DFT results

| crystal | system | functional | remark | calculated mean energy of the lowest spin-majority W d level within the gap, measured from the valence-band maximum [eV] | calculated bottom of the lowest majority-spin W d level in the gap (above the valence band edge) [eV] | calculated top of the lowest majority-spin W d level in the gap above the valence band edge [eV] | filling of the lowest spin-majority W d state in the bandgap [%] | share on W of the lowest majority-spin W d level in the gap [%] |
|---|---|---|---|---|---|---|---|---|
| rutile GeO2 (P42/mnm) with W on 2.08% of the Ge sites (7.5×10²⁰ cm⁻³) | periodic array of neutral dopants, at the undoped r2SCAN lattice, site symmetry mmm, no spin-orbit coupling | LAK on r2SCAN geometries | not checked against measurements; another form is close in energy, and other methods may prefer it | 1.69 | 1.69 | 1.70 | 100 | 78 |